DFT results

r2SCAN on r2SCAN+rVV10 geometries run on Si(111), with one H on each top Si atom, surface Si atom (bonded to 3 Si, and to Hf of the adsorbate; 0.2 Å above the adsorbate-free surface's top heavy atom) beside the adsorbed product of the step Si-H* + Hf(NEtMe)4 → Si-Hf(NEtMe)3* + HNEtMe, coverage 0.87 per nm² (remark: the product may have lower forms) finished: ground-state QTAIM charge of Si = -0.12 e, Bader charge on Si in the core-hole state, including the charge of the hole = -1.44 e
r2SCAN on r2SCAN+rVV10 geometries run on amorphous SiO2 with 4.1 OH per nm², surface Si atom (bonded to 3 O, and to Si of the adsorbate; 1.5 Å below the adsorbate-free surface's top heavy atom) beside reacted SiF2 (inserted into a surface Si-O bond), coverage 0.69 per nm² (remark: one small patch, and a learned potential made the glass; the surface is metastable, as it has a lower form; other products may be lower) finished: ground-state QTAIM charge of Si = 2.54 e, Bader charge on Si in the core-hole state, including the charge of the hole = 2.15 e
r2SCAN on r2SCAN+rVV10 geometries run on NiSi(010) (clean surface, Pnma indexing, b = shortest axis), surface Si atom (bonded to 4 Ni and Si, and to Cl and Ta of the adsorbate; level with the adsorbate-free surface's top heavy atom) beside intact adsorbed TaCl5, θ = 0.89 nm⁻² (remark: the thin slab distorts; the surface is metastable, as it has a lower form; at best metastable, as a reacted form is lower) finished: ground-state QTAIM charge of Si = 0.73 e, Bader charge on Si in the core-hole state, including the charge of the hole = -0.01 e
r2SCAN on r2SCAN+rVV10 geometries run on bare β-Si3N4(0001), surface Si atom (bonded to 3 N, and to O of the adsorbate; 0.2 Å below the adsorbate-free surface's top heavy atom) beside intact adsorbed O2, coverage 0.67 per nm² (remark: the surface is metastable, as it has a lower form; at best metastable, as a reacted form is lower) finished: ground-state QTAIM charge of Si = 3.08 e, Bader charge on Si in the core-hole state, including the charge of the hole = 3.04 e